{"compound": "wurtzite Al0.67Sc0.33N with Y on 16.7% of the cation sites", "system": "(0001) film at +2% biaxial strain, one quasi-random Al24Sc16Y8N48 cell, uniform polarization reversal through the layered hexagonal structure", "method": "HSE06 on r2SCAN+rVV10 geometries", "remark": "not checked against measurements", "switching barrier [meV per formula unit]": 93.0}
{"compound": "hexagonal molybdenum ditelluride", "system": "molybdenum-site erbium (ErMo)", "method": "HSE06", "distance from the Er atom to its nearest neighbour, Te (charge -3) [Å]": 2.89, "displacement of the Er atom from the lattice site (charge -3) [Å]": 0.00}
{"compound": "amorphous oxide of In and Zn in the atomic ratio 5:1", "system": "O atom (bonded to 3 In and 1 Zn at 2.10 to 2.12 Å), quenched, defect-free, sample ID 4", "method": "LAK on r2SCAN geometries", "remark": "such values missed their lab check; a learned potential made the glass", "quadrupole coupling C_Q of ¹⁷O [MHz]": 2.79}
{"compound": "antipolar Pbca-Hf0.5Zr0.5O2 with 3.12% of the host cations replaced by zinc and 3.12% by tungsten", "system": "σ = 0, single SQS configuration, Hf15Zr15ZnWO64", "method": "r2SCAN", "remark": "not checked against measurements", "theoretical band gap (counting any defect levels) [eV]": 2.8}
{"compound": "reaction Cu(dmap)* → Cu* + dmap* on Al/Cu-terminated θ-CuAl2(101)", "system": "dmap: 1-dimethylamino-2-propoxide", "method": "RPBE//rev-vdW-DF2", "activation barrier from the adsorbed reactant [eV]": 0.31}
{"compound": "HZO", "space_group": "Pc", "system": "aluminum-yttrium pair (AlZr–YHf), polar orthorhombic phase, Hf and Zr in alternate (001) planes, charge -1, spin 1/2, about C1 symmetry, nucleus: O with 1 Al at 2.00 Å, 1 Zr at 2.06 Å and 1 Hf at 2.17 Å, 2.47 Å from the atom with the most spin", "method": "r2SCAN on HSE06 geometries", "remark": "this charge is never the stable one; in a test radical the isotropic part was over 25% off the all-electron value", "isotropic ¹⁷O hyperfine coupling a [MHz]": -28.7, "axial ¹⁷O hyperfine coupling b (A∥ = a + 2b) [MHz]": -20.8}
{"compound": "aluminum nitride", "system": "sulfur-zinc pair (SN–ZnAl), ground-state structure at each charge state q", "method": "HSE06", "remark": "not checked against measurements", "change in formation energy at a hydrostatic volume change of -1.5% (charge +1, Fermi level at the valence band top) [meV]": 305, "change in formation energy at a hydrostatic volume change of +1.5% (charge +1, Fermi level at the valence band top) [meV]": -300, "change in formation energy at -2% biaxial strain in the (001) plane (charge +1, Fermi level at the valence band top) [meV]": 541, "change in formation energy at +2% biaxial strain in the (001) plane (charge +1, Fermi level at the valence band top) [meV]": -514, "change in formation energy at -1% strain under uniaxial stress along [100] in the most favourable orientation (charge +1, Fermi level at the valence band top) [meV]": 83, "change in formation energy at +1% strain under uniaxial stress along [100] in the most favourable orientation (charge +1, Fermi level at the valence band top) [meV]": -103}
{"compound": "SiGe (F-43m) at a substitutional Tl doping level of 3.7×10²⁰ cm⁻³ (Si-site dopant fraction x = 1.56%)", "system": "chemically ordered alloy, periodic neutral impurities, r2SCAN lattice of the undoped host, spin-orbit coupling neglected", "method": "TASK on r2SCAN geometries", "remark": "the same calculation in HSE06 missed its lab check", "theoretical change in the band gap on doping (between the host-like band edges) [eV]": -0.133}
{"compound": "NaCl-type AlN with 25% Mg and 25% Hf substitution on the cation sublattice", "system": "σ = 0, single SQS configuration, Al24Mg12Hf12N48", "method": "LDA", "remark": "the same calculation in r2SCAN+rVV10 missed its lab check", "energy relative to the wurtzite phase [meV per formula unit]": 14.1}
{"compound": "otherwise H-terminated Si(110)", "system": "band of the antisymmetric Si-H stretch of SiH3 bonded to Si (one mode per cell) at the reacting site before the step SiH3* → SiH* + H2(g) (at two bonded surface atoms (Si-SiH3 and Si-H)), 1.3 nm² supercell", "method": "r2SCAN+rVV10", "remark": "not checked against measurements", "infrared intensity (per cell, field normal to the surface) [km/mol]": 0.1}
{"compound": "a-SiO2 terminated by OH at an areal density of 4.1 nm⁻²", "system": "band of the antisymmetric C-H stretch of CH2 bonded to C and N (mixed with the antisymmetric C-H stretch of CH3 bonded to N; one mode per cell) at the reacting site after the step (O)2Hf(NEtMe)2* + H2O → (O)2Hf(NEtMe)(OH)* + HNEtMe (earlier: Hf(NEtMe)4 binds at O-H and loses NEtMe as HNEtMe, then the grafted group loses NEtMe as HNEtMe to another O-H), 1.5 nm² supercell", "method": "PBEsol", "remark": "not checked against measurements; one small patch, and a learned potential made the glass; the product may have lower forms; rough, from few k-points", "infrared intensity (per cell, summed over both in-plane directions) [km/mol]": 13}
{"compound": "hydroxylated m-ZrO2(001) slab with 7.5 bridge-bonded OH per nm² of surface", "system": "C atom (in C4H10AlO; bonded to H, O and 2 C) of the adsorbed product of the step O-H* + AlMe2(OiPr) → O-AlMe(OiPr)* + CH4, coverage = 0.93/nm2", "method": "HSE06 ΔSCF on r2SCAN+rVV10 geometries", "remark": "its lab check passed, but had no case like this; the product may have lower forms", "core-level C 1s binding energy (from the vacuum level of the adsorbate-free surface, calibrated to one measured line) [eV]": 291.04}
{"compound": "AlN:Si with compensating cation vacancies, layered hexagonal with the layers fixed flat, cation-site fractions 6.25% Si and 2.08% vacant", "system": "Al44Si3N48 SQS supercell, one configuration, coherent with wurtzite (0001) at -2% biaxial strain", "method": "r2SCAN+rVV10", "remark": "not checked against measurements", "lattice constant a [Å]": 3.033, "lattice constant c [Å]": 4.577}
{"compound": "polar Pca2₁ phase of HfO2 with 6.25 cat.% Sc and compensating vacancies on 1.56% of O sites", "system": "in-plane lattice fixed to the polar phase's (001) plane at +2% biaxial strain, most stable orientation of this phase, one Hf30Sc2O63 special quasirandom structure", "method": "PBEsol", "remark": "not checked against measurements", "energy relative to the polar Pca21 film [meV per formula unit]": -14.1}
{"compound": "near-interface V_O–N defect in the o-Hf0.5Zr0.5O2(100)/a-SiO2 stack", "system": "depth into orthorhombic Hf0.5Zr0.5O2 from interface 1: 0.7 Å", "method": "HSE06", "remark": "one site in one model; the defect moves or rebonds away from this site; its depth differs with its charge", "net spin moment (charge state +5) [μB]": 0.00, "length of the N atom's shortest bond, to O (charge state +5) [Å]": 1.173, "intrinsic atomic orbital (IAO) charge of the N atom (charge state +5) [e]": 0.35}
{"compound": "BaTiO3 in the perovskite structure with 2 Y and 2 Al substituting for Ba and Ti, respectively, per 8 f.u.", "system": "stress-free SQS, one configuration, sp. gr. Cm, pseudocubic c ≥ b ≥ a", "method": "r2SCAN+rVV10", "remark": "this method missed its lab check; the cell is polar, so this may be a frozen ferroelectric's response", "soft-mode frequency along a [cm-1]": 77, "soft-mode frequency along b [cm-1]": 77, "soft-mode frequency along c [cm-1]": 77, "soft-mode share of the ionic permittivity along a": 0.16, "soft-mode share of the ionic permittivity along b": 0.16, "soft-mode share of the ionic permittivity along c": 0.31}
{"compound": "the gas-phase ligand exchange MnCp2 + Al(CH3)3 → Mn(CH3)Cp + Al(CH3)2Cp", "method": "collision-limit rate theory on r2SCAN-D4//ωB97X-D3(BJ)", "remark": "not checked against measurements; no saddle was found, and the real rate may be far lower; a ground state's spin is unsure", "log10 of an upper bound on the rate constant in cm³ molecule⁻¹ s⁻¹ (100 °C, high-pressure limit)": -16.2, "log10 of an upper bound on the rate constant in cm³ molecule⁻¹ s⁻¹ (200 °C, high-pressure limit)": -14.7, "log10 of an upper bound on the rate constant in cm³ molecule⁻¹ s⁻¹ (300 °C, high-pressure limit)": -13.7, "log10 of an upper bound on the rate constant in cm³ molecule⁻¹ s⁻¹ (400 °C, high-pressure limit)": -12.9}
{"compound": "(010) 180° domain wall in orthorhombic Pca21 Hf0.5Zr0.5O2", "system": "with the tetragonal pattern reversed and the polar layers in register, which is locally Pbca, cations ordered in planes that alternate along b", "method": "HSE06 on r2SCAN+rVV10 geometries", "remark": "not checked against measurements", "wall energy [mJ/m²]": -12.7}
{"compound": "aqueous cleavage of the Si-O bond of Si(OH)3-OAs(OH)2 (a cluster model of arsenic-doped oxide) by HF with HCl", "system": "3 extra explicit H2O, [preassociated etchant] = 1 M, associative mechanism", "method": "ωB97M-V/SMD//B3LYP-D4", "remark": "this method missed its lab check; in ωB97M-V/SMD it lies below a neighboring minimum, so is no barrier from that side", "Gibbs energy of the second transition state relative to the separated reactants (H transfer, 25 °C) [kJ/mol]": 26.0, "Gibbs energy of the third transition state relative to the separated reactants (H transfer, 25 °C) [kJ/mol]": 28.5}
{"compound": "indium phosphide", "system": "gallium interstitial migration, path: the lowest for long-range travel, charge +1", "method": "HSE06", "remark": "the same calculation in r2SCAN missed its lab check", "lowest principal value of the saddle's elastic dipole less the ground state's orientation average (positive if it expands the crystal) [eV]": -5.9, "middle principal value of the saddle's elastic dipole less the ground state's orientation average (positive if it expands the crystal) [eV]": 4.6, "highest principal value of the saddle's elastic dipole less the ground state's orientation average (positive if it expands the crystal) [eV]": 4.6}
{"compound": "gas-phase oxidative addition Ru(Me-amd)2(CO) + CH3CH2I → Ru(Me-amd)2(C2H5)I(CO)", "system": "Me-amd: N,N'-dimethylacetamidinate", "method": "ωB97X-D3(BJ)", "Hirshfeld charge on the Ru in the first reactant [e]": 0.47, "C-I distance (reacting bond in the second reactant) [Å]": 2.13, "C-I Mayer bond order (reacting bond in the second reactant)": 1.03, "Hirshfeld charge on the C at the reaction site in the second reactant [e]": -0.08}
{"compound": "hydroxyl-covered monoclinic HfO2(-111) with OH densities of 2.3 nm⁻² (terminal) and 2.3 nm⁻² (bridging)", "system": "surface Hf atom (bonded to 6 O, and to O of the adsorbate; 1.5 Å below the adsorbate-free surface's top heavy atom) beside the adsorbed product of the step O-AlMe(OiPr)* + H2O → O-Al(OH)(OiPr)* + CH4 (earlier: AlMe2(OiPr) monomer binds at O-H and loses Me as CH4), coverage = 0.76/nm2", "method": "PBEsol ΔSCF on r2SCAN+rVV10 geometries", "remark": "its lab check passed, but had no case like this; its calibration, in a metal, may not carry over; the product may have lower forms; less sure for a transition metal in a compound", "core-level Hf 4f7/2 binding energy (from the vacuum level of the adsorbate-free surface, calibrated to one measured line) [eV]": 21.19}
{"compound": "corundum (aluminum oxide)", "system": "aluminum-site chromium (CrAl), charge +1, spin 1, about C1 symmetry, nucleus: O with 1 Cr at 1.84 Å and 3 Al at 1.89 to 2.04 Å, 1.84 Å from the atom with the most spin", "method": "PBEsol on HSE06 geometries", "isotropic ¹⁷O hyperfine coupling a [MHz]": 3.00, "axial ¹⁷O hyperfine coupling b (A∥ = a + 2b) [MHz]": -3.49, "quadrupole coupling eQVzz/h of ¹⁷O [MHz]": -2.36, "net spin on the atom (in its Voronoi cell) [electrons]": 0.018}
{"compound": "diamond-cubic Ge", "space_group": "Fd-3m", "system": "S on Ge's site next to S on Ge's site, in its lowest form at each charge", "method": "HSE06", "change in formation energy at a hydrostatic volume change of -1.5% (charge +2, Fermi level at the valence band top) [meV]": 30, "change in formation energy at a hydrostatic volume change of +1.5% (charge +2, Fermi level at the valence band top) [meV]": -32, "change in formation energy at -2% biaxial strain in the (001) plane in the most favourable orientation (charge +2, Fermi level at the valence band top) [meV]": 224, "change in formation energy at +2% biaxial strain in the (001) plane in the most favourable orientation (charge +2, Fermi level at the valence band top) [meV]": 275, "change in formation energy at -1% strain under uniaxial stress along [110] in the most favourable orientation (charge +2, Fermi level at the valence band top) [meV]": 85, "change in formation energy at +1% strain under uniaxial stress along [110] in the most favourable orientation (charge +2, Fermi level at the valence band top) [meV]": 9}